Compound; Space group; System; Method; Surface energy [J/m2]
Fe2Nb2O7 (iron niobium oxide); C2/m; (010) facet, 12.1 Å thick film; GGA-PBEsol; 0.4
SrAgBiSe3; P21/m; (010) surface, 8.4 Å film; PET-MAD-S 1.6 (machine-learned potential); 0.5
triiron aluminide (0001); P6_3/mmc; 10.3 Å thick film; PET-OMat-S (machine-learned potential); 2.0
ZrInSn2 intermetallic; P4/mmm; (110) facet, 5.5 Å thick film; r²SCAN; 0.7